Crystal; System; Theory; Bader charge of the Sb atom (in the second atomic layer (a fourfold site)) [e]; Bader charge of the Sb atom (in the second atomic layer (a threefold site)) [e]; Antimony Bader charge, fourth atomic layer [e]; Sixth-layer Sb Bader charge [e]
(2×2) reconstruction of clean GaAs(111)A; neutral Sb atom on As's site, surface cell area 1.66 nm²; r2SCAN+rVV10; -0.48; -0.18; -0.44; -0.41